According to r2SCAN, interstitial F at the Ga core of the 30° Shockley partial in gallium(III) antimonide (GaSb) (space group F-43m) (Burgers vector 1/6⟨112⟩, line along ⟨110⟩, glide plane (111), core structure: glide set, with its core atoms paired along the line, one defect per 17.3 Å of line) has a distance between F and its closest neighboring atom at the core, charge +1 of 1.95 Å, a Loewdin partial charge of the fluorine atom at the dislocation core, for overall defect charge +1 of -0.47 e, a lowest-energy site to core center distance (q = +1) of 0.6 Å and a ΔV/V (Voronoi) of its most favorable site in the clean core (q = +1) of -1.3 %.